With DFT-PBEsol, we obtain for ZrHfGe₂O₈ [#82] a lowest q = 0 optical phonon frequency ν_opt (minus sign if imaginary) of 148.0 cm-1, a mean high-frequency relative permittivity of 4.864, a mean κ_lat (T = 300 K) of 9.828 W m⁻¹ K⁻¹, a κ_L (⊥ c, 300 K) of 11.03 W m⁻¹ K⁻¹, a c-axis component of the lattice thermal conductivity tensor at 300 K of 7.432 W m⁻¹ K⁻¹ and an average lattice thermal conductivity of the isotopically pure crystal at 300 K of 9.934 W m⁻¹ K⁻¹.